Crystal  Symmetry  Case  Functional  Result
Zr9Mo4Fe  P63/mmc  -  r2SCAN  bulk modulus 121 GPa
V2AlN  P63/mmc  (10-10) surface  r2SCAN  surface energy 1.87 J m-2
ZrFeSb  F-43m  (100) surface  r2SCAN  work function Φ 3.26 eV
HgPb3  P4/mmm, No. 123  (1 1 1) slab  r2SCAN  work function Φ 4.00 eV
CaAgP  P63/mmc  -  HSE06  calculated electronic band gap 0.82 eV
weberite-type La3TaO7  Cmcm  neutral O vacancy  HSE06  change in net magnetic moment per vacancy 0.00 μB
Ca8Y  I4/mmm, No. 139  -  r²SCAN+rVV10  ΔEf 0.05 eV per atom
Sc6Zr2N  C2/c, No. 15  (1 0 -1) slab  r2SCAN  surface energy 1.34 J m-2